First-principles data

Formula  Space group  Theory  Result
Y6Sb2Te3S  C2/m  r²SCAN+rVV10  position of the reflectivity dip 630 nm; reflectivity at the dip 25 %
monoclinic Sc$_3$RuC$_4$ (scandium ruthenium carbide)  C2/m  r2SCAN  scandium 3d density of states at the Fermi energy per eV per scandium atom 0.22; ruthenium 4d density of states at the Fermi energy per eV per ruthenium atom 0.48; carbon 2p density of states at the Fermi energy per eV per carbon atom 0.17
C26H20MnN10O4S2  P-1  r²SCAN+rVV10  first-neighbor distance r(O–H) 0.98 Å; first-neighbor distance r(C–H) 1.08 Å; first-neighbor distance r(C–N) 1.18 Å; first-neighbor distance r(C–O) 1.35 Å; C–C nearest-neighbor distance 1.38 Å; first-neighbor distance r(C–S) 1.61 Å
FrKH2  R-3m  r²SCAN+rVV10  mean Fr Bader volume 44.3 Å3; mean K Bader volume 24.6 Å3; mean H Bader volume 20.2 Å3